formula; case; theory; remark; IIR per cell (in-plane, x + y) [km/mol]
α-cristobalite SiO2(101) with a single-silanol density of 4.9 nm⁻²; "band of the Hf-Cl stretch of Cl bonded to Hf (the lower in wavenumber of 2 such; one mode per cell) at the reacting site after the step O-HfCl3* + N2H4 → O-HfCl2(NHNH2)* + HCl (earlier: HfCl4 binds at O-H and loses Cl as HCl), simulation cell of 1.6 nm²"; DFT-PBEsol; "not checked against measurements; another conformer than in r2SCAN+rVV10; the product may have lower forms; less sure, as it couples to atoms that were held; rough, from few k-points"; 210